Simulation summary

Calculations on Ra3TiS5 (space group I4/mcm) with r2SCAN + spin-orbit coupling yield a magnitude of the valence-band spin splitting of 0.00 meV, a linear spin-splitting coefficient for holes of 0.00 eV Å, a conduction-band spin splitting of 0.00 meV and a CB spin-splitting coefficient α of 0.00 eV Å. With r2SCAN meta-GGA, we obtain for trigonal MnCoGe (space group P3m1) a volume of 12.8 Å3/atom. With r2SCAN+rVV10, we obtain for tetragonal NiTe (space group P4/nmm) a N(E_F) including spin-orbit coupling of 0.58 per eV per atom. Calculations on Sc5Ni2Ru (space group I4/mcm) with r2SCAN meta-GGA yield an unsigned quadrupole coupling constant (QCC) of Ru of 96.5 MHz and a highest Ru NQR frequency of 28.9 MHz. With r2SCAN meta-GGA, we obtain for Hf3In5 (space group Cmmm) an elastic tensor component C44 of 63.5 GPa, an elastic tensor component C55 of 68.8 GPa and an elastic tensor component C66 of 43.3 GPa. Calculations on monoclinic Be₃(PO₄)₂·2H₂O (space group C2/c) with r2SCAN meta-GGA yield a density of states effective mass for electrons of 0.55 mₑ, an effective density of states for electrons at T = 300 K of 1e+19 cm^-3, an energy difference between the first and second conduction bands of 1.47 eV, a hole effective mass of 9.4 mₑ, a m*_DOS,h of 12 mₑ and a valence band effective density of states N_v at 300 K of 9.9e+20 cm^-3. Calculations on tetragonal C₁₀H₁₆N₈O₃ (space group I4₁) with r2SCAN+rVV10 shifted to the HSE06 gap yield a refractive index at 589 nm (E ⊥ c) of 1.87 and a refractive index at 589 nm for light polarized along c of 1.60. With r2SCAN meta-GGA, we obtain for tetragonal Pt₁₂Ga₃Sn (space group P4/mmm) a G-modulus of 83.5 GPa, a modulus of elasticity of 224 GPa, a Poisson ratio (ν) of 0.34, a mass density of 18.1 g cm⁻³, a bulk modulus under hydrostatic loading of 235 GPa and a universal anisotropy index A^U of 0.12. With r2SCAN meta-GGA, we obtain for monoclinic La₈NiAl₂ (space group C2/m) an elastic tensor component C11 of 58.4 GPa, an elastic tensor component C12 of 28.5 GPa, an elastic tensor component C13 of 30.5 GPa, an elastic tensor component C22 of 68.9 GPa, an elastic tensor component C23 of 30.6 GPa and an elastic tensor component C33 of 70.8 GPa. Calculations on rhombohedral Mn₂Co₅Ga₃ (space group R-3m) with r2SCAN meta-GGA yield a Ga 4p orbital occupancy per atom of 2.6 and a DOS-weighted average of E − E_F over occupied Ga 4p states of -3.95 eV. With r2SCAN+rVV10, we obtain for tetragonal Ba₂AuTe₂F₂ (space group P-4m2) an elastic tensor component C11 of 89.1 GPa, an elastic tensor component C12 of 37.9 GPa, an elastic tensor component C13 of 42.4 GPa, an elastic tensor component C33 of 48.7 GPa, an elastic tensor component C44 of 28.7 GPa and an elastic tensor component C66 of 24.6 GPa. Calculations on the 121Sb Mössbauer spectrum of monoclinic CsMgSbTe₃ (space group P2₁/m) with r2SCAN+rVV10 yield an isomeric shift of Sb referred to InSb of -6.81 mm/s, a Sb quadrupole coupling constant of 3.24 mm/s, a principal EFG component V_zz at the Sb site of -7.39 ×10²¹ V/m² and a η_Q(Sb) of 0.11.